Simulation summary

- high-temperature germanium diselenide, Se-site vacancy, Wyck. 4e, frac. coords [0.17, 0.02, 0.19]: HSE06 (remark: further charges may be stable) zero-phonon line for hole capture in charge state -1 2.10 eV, Franck–Condon relaxation energy on hole trapping by the -1 charge state 0.66 eV, mean phonon energy ħω for hole capture at q = -1 17 meV, lower limit on the Huang–Rhys factor for hole capture by a center of charge -1 39.4, crossing-point barrier for nonradiative multiphonon hole capture by the center in charge state -1 0.80 eV, emission maximum assuming radiative hole capture by a center of charge -1 1.44 eV
- (110)-oriented MoNaK2F6 surface (space group Fm-3m), terminated by 2 F over K2NaMoF2: r2SCAN+U offset of occupied surface levels above the VB edge 0.65 eV, empty surface state depth below E_C 0.21 eV, isotropic surface stress f (tensile positive) -0.3 N/m